Computed values

AlSe in Fm-3m, cell parameters taken from InSe; LDA; density of states within about 0.2 eV of the Fermi level 0.537 states/eV per atom; mean Fermi velocity 7.512 10⁵ m/s